ordered Ga0.8Al0.2P [#160]; LDA; bulk modulus 90 GPa
Pb2SeS [P4/mmm]; PET-OMAD-S (machine-learned potential); bulk modulus 50 GPa
HfO12Si3Zr2 [#3]; SevenNet-0 (machine-learned potential); bulk modulus 48 GPa
AuCoGeSi [#31]; MACE-MPA-0 (machine-learned potential); bulk modulus 121 GPa
MgScSi8Zr6 [#5]; PET-OMAD-S (machine-learned potential); bulk modulus 121 GPa
ordered AlAs0.5Sb0.5 [#156]; PET-MAD-S 1.6 (machine-learned potential); bulk modulus 59 GPa
N5Sc3Y2 [#139]; MACE-MPA-0 (machine-learned potential); bulk modulus 181 GPa
ordered TiGa0.5Al0.5 [#47]; PBEsol; bulk modulus 126 GPa
ordered Zn0.75Cd0.25Te0.25Se0.5S0.25 [#8]; PET-OMAD-S (machine-learned potential); bulk modulus 58 GPa
InAlO3 [C2/m]; MACE-MPA-0 (machine-learned potential); bulk modulus 141 GPa
H2Li2Pd [#69]; PBE (remark: doubtful: it relaxed to a cell whose proportions differ from the given one's by over 8%); bulk modulus 46 GPa
MgN6Si3Zn2 [#8]; PET-OMAD-S+D3(BJ) (machine-learned potential); bulk modulus 181 GPa
ordered HfS1.5Se0.5 [#8]; rVV10; bulk modulus 39 GPa
GeHfO8SiSn [#47]; SevenNet-l3i5 (machine-learned potential); bulk modulus 213 GPa
C3Ta2V [#71]; PET-OMat-S (machine-learned potential); bulk modulus 295 GPa
ordered RbK0.5Na0.5S3 [#8]; PBEsol; bulk modulus 19 GPa
Co3Ni2Pt2 [#139]; EAM (force field); bulk modulus 188 GPa
Fe5CoNi4 [P2/m]; MACE-MPA-0 (machine-learned potential); bulk modulus 168 GPa
Br2Cl4Li5Na [#12]; PBEsol; bulk modulus 30 GPa
As2GaIn2Sb [#8]; PBEsol; bulk modulus 54 GPa
Ge2O6Sn [#5]; rigid-ion Morse (force field); bulk modulus 9 GPa
ordered Ta0.5Nb0.5C [#123]; LDA; bulk modulus 349 GPa
ordered Sn0.875Ge0.125 [#215]; GFN1-xTB (tight binding); bulk modulus 61 GPa
CoFePd2 [#47]; EAM (force field); bulk modulus 186 GPa